At the HSE06+D3 level, PdN2F14 (space group I4/m, #87) ((001) plane strained biaxially by +3%) shows a cell volume per atom of 13.3 A^3/atom.

At the r2SCAN+rVV10 level, Ni2Te3 (space group R-3m, #166) (at 4.5 GPa) shows a cell volume per atom of 20.1 A^3/atom.